DFT results

Formula & System & Method & Remark & Result \\
\hline
N on O's site in amorphous InGaZnO4 (cooled at 3 K/ps) & mean over sites, Fermi level at the conduction band minimum, against ½N2 and ½O2 & DD-PBE0 & a learned potential made the glass; not checked against measurements, and a related check on crystals missed & formation energy (charge +1) 6.06 eV; formation energy (charge -1) 3.36 eV \\
CH₃NC on the (111) surface of molybdenum & - & RPBE//rev-vdW-DF2 & the same calculation in rev-vdW-DF2 missed its lab check & formation energy (against CH4(g), NH3(g) and H2(g)) 2.56 eV \\